Calculated properties

Q: What does r²SCAN+rVV10 give for LiAgC2 (space group P-6m2)?
A: The calculated band gap is 1.47 eV.